First-principles data

Formula	Space group	Functional	Mean atomic volume [Å3/atom]
tetragonal FeCoAl2	P4/mmm, tetragonal	DFT (r2SCAN)	11.9